{"formula": "Co2NiPd6", "sg": "C2/m", "xc": "DFT-r2SCAN", "DOS at E_F [per eV per atom]": 0.75}